First-principles data

At the N12 level, Al incorporated on the Zn sublattice (Al_Zn) (site 4 of 5) in ordered ZnS0.625Se0.375 [Pmm2, #25] (1 in 16) (remark: doubtful: it includes the strain energy of another functional's geometry) shows a substitution energy E_sub of 1.45 eV.
At the DFT-PBEsol level, Hf substituting for W in WMnRu2 [Fm-3m] (1 in 8) shows an average DOS within approximately ±0.4 eV of the Fermi level of 0.609 states/eV per atom, a spin polarization near the Fermi level of 34.34 %, a total spin moment ms of the cell of 35.3 Bohr magnetons and a largest local magnetic moment (spin contribution) of 3.530 Bohr magnetons.
At the MACE-MPA-0 (machine-learned potential) level, ordered Mg0.5Cd0.5HfTiO5 [Cm, #8] shows a bulk modulus K of 139 GPa.
According to DFT (r2SCAN), Au incorporated on the Co sublattice (Au_Co) (next to 4 Al, 4 Co and 4 Ta) in TaNbCo3Al3 [P4mm, #99] (1 in 12) has an a-axis lattice constant of 3.904 Å, a c-axis length of 7.511 Å, an average distance from the impurity site to the 12 nearest atoms of 2.788 Å and a change in average atomic volume of 1.694 %.
At the DFT-PBEsol level, a (010) slab of LiCNS [Pnma, #62] (9.1 Å film) shows an ionization potential (IP) of 6.06 eV.
At the MACE-MPA-0 (machine-learned potential) level, a (010) slab of NbVMo2B4 [Amm2, #38] (6.3 Å film) shows a specific surface energy of 3.34 J m⁻².
At the SevenNet-0 (machine-learned potential) level, H incorporated on the O sublattice (H_O) (site 1 of 3) in GeGa2O4 [Ama2, #40] (1 in 24) shows a substitution energy E_sub of 3.37 eV.
At the DFT-PBEsol level, a neutral N-site vacancy (V_N) (next to 2 Ca, 3 Y and 1 Zr) in CaY3Zr2N6 [C2/m, #12] (36-atom cell, from the pure elements) shows an energy of formation of 3.38 eV.
According to hybrid DFT (HSE06), Cd substituting for B (4-fold site) in MgB4 [Pnma] (1 in 32) (remark: doubtful: it includes the strain energy of another functional's geometry) has a substitution energy E_sub of 5.94 eV.
According to DFT-PBEsol, Ta incorporated on the Zr sublattice (Ta_Zr) (site 2 of 3) in ordered Hf0.625Zr0.375C [P3m1, #156] (1 in 9) has a substitution energy E_sub of 0.44 eV.
According to DFT (r2SCAN), TaSi2C3 [P3m1, #156] has a volume per atom of 11.0 A^3/atom.
At the hybrid DFT (HSE06) level, WTe2 [P-6m2, #187] (remark: doubtful) shows an electron band mass of 0.41 mₑ.